Computed values

With scalar-relativistic PBE0, we obtain for a neutral H atom interacting with a neutral Ni atom in vacuum (lowest electronic state found, head-on collision, by centre-of-mass energy) (remark: not checked against measurements) a minimum internuclear distance at a collision energy of 1 eV of 0.980 Å, a minimum internuclear distance at a collision energy of 3 eV of 0.911 Å, a minimum internuclear distance at a collision energy of 10 eV of 0.771 Å, a minimum internuclear distance at a collision energy of 30 eV of 0.600 Å, a minimum internuclear distance at a collision energy of 100 eV of 0.4193 Å and a minimum internuclear distance at a collision energy of 300 eV of 0.2813 Å.
Calculations on the reaction TaBr5* → TaBr4* + Br* on N-terminated ε-TaN(10-11) with harmonic transition-state theory on r2SCAN+rVV10//rev-vdW-DF2 (remark: the same calculation in rev-vdW-DF2 missed its lab check on barriers; it probably has a faster way to split; a reactant or product has no intact minimum) yield a log10 of the reverse rate constant in s⁻¹ at 300 °C, per site at unit coverages of -6.3.